Calculated properties

Crystal, Symmetry, System, Theory, Calculated electronic band gap [eV], lab value
Hf₇Ta, Im-3m, -, DFT-HSE06, 0.0, -
Zr₂Co₂Sn(1 0 0) surface, P4/mbm, 3.5 Å film, DFT-r2SCAN, 0.0, -
Hf₃Au₅(1 1 0) surface, P4/mmm, 9.9 Å film, DFT-HSE06, 0.0, -
Ti3Nb, Amm2, "(010) surface, 7.9 Å film", PBEsol+DMFT, 0.0, "bulk Ti3Nb (phase not stated): band gap = 0 eV (a metal, no gap)"